Simulation summary

1. Rb2CaHfO4 (space group P2/c): r2SCAN+U ΔSCF, scaled to measurement estimated E_abs (Ce³⁺, lowest 4f→5d) 2.25 eV